Calculated properties

formula & space group & system & method & surface energy of the lowest termination of the easiest face where Ba is richest [J/m²] \\
\hline
Ba2RuH6 & Fm-3m & rich: Ba & r2SCAN+rVV10 & 0.51 \\